Simulation summary

Crystal & Symmetry & Method & Average frequency-normalised phonon broadening at 300 K at the r2SCAN+U level [%] \\
\hline
LiNi3O4 & C2/m & Boltzmann equation in r2SCAN+U & 2.0 \\